DFT results

the gas-phase silylation reaction Zn(C₂H₅)₂ + Si₂Cl₆ → Zn(SiCl₃)(C₂H₅) + SiCl₃CH₂CH₃ was studied in ωB97X-D3(BJ), where its Zn-Si distance (new bond in the first product) equals 2.36 Å, its Zn-Si Mayer bond order (new bond in the first product) equals 0.85, its Hirshfeld charge on the Zn in the first product equals 0.44 e, its Si-C distance (new bond in the second product) equals 1.84 Å, its Si-C Mayer bond order (new bond in the second product) equals 1.13 and its Hirshfeld charge on the Si in the second product equals 0.36 e.